DFT results

Al2RhCo(110) [P4/mmm, tetragonal], thickness t = 6.2 Å | DFT-PBE | density of states within about 0.2 eV of the Fermi level: 0.560 states/eV per atom | spin polarisation near the Fermi level: -18.64 % | largest spin moment on one atom: 0.456 μB
rock-salt TiN [Fm-3m], (001) surface, 10.5 Å film | DFT-r2SCAN | density of states within about 0.2 eV of the Fermi level: 0.400 states/eV per atom
Mo2CoS4 [C2/m], (100) surface, 11.3 Å film | RPBE | density of states within about 0.2 eV of the Fermi level: 0.590 states/eV per atom
1T-VTe2 [P-3m1, trigonal], two-dimensional crystal, 4-layer | vdW-DF-C09 | density of states within about 0.2 eV of the Fermi level: 0.805 states/eV per atom | spin polarisation near the Fermi level: 52.04 % | largest spin moment on one atom: 1.185 μB
HfSeTe [P3m1, trigonal], two-dimensional crystal, 3-layer | DFT-PBE | density of states within about 0.2 eV of the Fermi level: 0.217 states/eV per atom
LaRu2P2 [I4/mmm] | r2SCAN+rVV10 | density of states within about 0.2 eV of the Fermi level: 0.454 states/eV per atom
body-centered tetragonal In(001), thickness t = 20.2 Å | WC (remark: doubtful) | density of states within about 0.2 eV of the Fermi level: 0.433 states/eV per atom
Mo2Ta(100) [Fmmm, orthorhombic], thickness t = 7.9 Å | r2SCAN+SOC | density of states within about 0.2 eV of the Fermi level: 1.059 states/eV per atom
CoNi2Si6 [I4/mmm], (100) surface, 7.6 Å film | PW91 | density of states within about 0.2 eV of the Fermi level: 0.266 states/eV per atom
NbW4 [I4/mmm] | DFT-r2SCAN | density of states within about 0.2 eV of the Fermi level: 0.317 states/eV per atom
TaGe2Sb(11-20) [R3m, rhombohedral], thickness t = 7.3 Å | DFT-PBE | density of states within about 0.2 eV of the Fermi level: 0.426 states/eV per atom
NbTiO4 [I-4m2, tetragonal] | WC | density of states within about 0.2 eV of the Fermi level: 0.594 states/eV per atom | spin polarisation near the Fermi level: 71.76 % | largest spin moment on one atom: 0.457 μB
SnNi2LaSi [I4mm, tetragonal] | DFT-PBEsol | density of states within about 0.2 eV of the Fermi level: 0.780 states/eV per atom
MoTiSi2 [Pmn2_1, orthorhombic] | r2SCAN+rVV10 | density of states within about 0.2 eV of the Fermi level: 0.438 states/eV per atom
NiIr2Si6(100) [I4/mmm, tetragonal], thickness t = 3.9 Å | DFT-r2SCAN (remark: doubtful) | density of states within about 0.2 eV of the Fermi level: 0.397 states/eV per atom
WMoSi4 [C2/m] | DFT-r2SCAN | density of states within about 0.2 eV of the Fermi level: 0.073 states/eV per atom
L12 Cu3Au(111) [Pm-3m, cubic], thickness t = 8.6 Å | PW91 | density of states within about 0.2 eV of the Fermi level: 0.300 states/eV per atom
WC-type WN(11-20), thickness t = 5.7 Å | DFT-PBEsol (remark: doubtful) | density of states within about 0.2 eV of the Fermi level: 0.337 states/eV per atom
β-AlNi(110), thickness t = 10.2 Å | DFT-PBEsol | density of states within about 0.2 eV of the Fermi level: 0.490 states/eV per atom
Bi2In2Ni3(110) [C2/m, monoclinic], thickness t = 7.9 Å | DFT-PBE | density of states within about 0.2 eV of the Fermi level: 0.601 states/eV per atom
AgCo [P-6m2, hexagonal] | DFT-PBE (remark: doubtful) | density of states within about 0.2 eV of the Fermi level: 0.983 states/eV per atom
MoAs2(100) [I4/mmm, tetragonal], thickness t = 8.4 Å | DFT (LDA) | density of states within about 0.2 eV of the Fermi level: 0.802 states/eV per atom
HgTe [I-4m2], (100) surface, 8.8 Å film | DFT-PBEsol | density of states within about 0.2 eV of the Fermi level: 0.376 states/eV per atom
MnPdGe [P-62m] | DFT-r2SCAN | density of states within about 0.2 eV of the Fermi level: 0.254 states/eV per atom | spin polarisation near the Fermi level: -9.54 % | largest spin moment on one atom: 3.674 μB
Zn, (0001) slab, t ≈ 7 Å, outermost Zn atoms replaced with Ga | PBEsol+SOC | density of states within about 0.2 eV of the Fermi level: 0.428 states/eV per atom
ZrTiCN [P4/mmm, tetragonal] | DFT-r2SCAN | density of states within about 0.2 eV of the Fermi level: 0.317 states/eV per atom | mean Fermi velocity: 6.410 10⁵ m/s
Fe2RbAs2(101) [I4/mmm, tetragonal], thickness t = 10.7 Å | DFT-PBEsol | density of states within about 0.2 eV of the Fermi level: 0.817 states/eV per atom | spin polarisation near the Fermi level: -48.19 % | largest spin moment on one atom: 2.216 μB
IrCuAl2 [P63mc], (10-10) surface, 7.2 Å film | DFT-PBEsol | density of states within about 0.2 eV of the Fermi level: 0.497 states/eV per atom
Heusler Ni2MnGe [Fm-3m, cubic] | DFT-PBEsol | density of states within about 0.2 eV of the Fermi level: 0.660 states/eV per atom | mean Fermi velocity: 4.048 10⁵ m/s | spin polarisation near the Fermi level: -25.38 % | largest spin moment on one atom: 3.247 μB
GeBi2Se2Te2(10-11) [R-3m, rhombohedral], thickness t = 7.1 Å | DFT-PBEsol | density of states within about 0.2 eV of the Fermi level: 0.437 states/eV per atom
CdI2-type PtSe2, two-dimensional crystal, 4-layer | DFT-r2SCAN (remark: doubtful) | density of states within about 0.2 eV of the Fermi level: 0.135 states/eV per atom
ordered Zr0.5Ti0.5N(10-10) [R-3m, rhombohedral], thickness t = 4.5 Å | DFT-PBEsol | density of states within about 0.2 eV of the Fermi level: 0.469 states/eV per atom